Computed values

When the (010) surface of silver gallium telluride (AgGaTe2) (P21/c) (8.2 Å film) is calculated with HSE06 hybrid DFT, the calculated band gap is 2.01 eV. Experiment gives bulk AgGaTe2 (chalcopyrite, I-42d) a band gap of 1.32 eV (300 K). When Hf2MnIr2PtAl2 (P-4m2) is calculated with PBEsol+DMFT, the calculated band gap is 0.00 eV. When a (100) film of LaIr2Al2 (about 8 Å thick (on the ordered crystal's own axes), with Ga for the outermost Al) is calculated with GGA-PBEsol, the calculated band gap is 0.00 eV. When the (010) surface of ordered Cs0.4Li0.6At (C2/m) (7.2 Å film) is calculated with r2SCAN meta-GGA, the calculated band gap is 3.44 eV.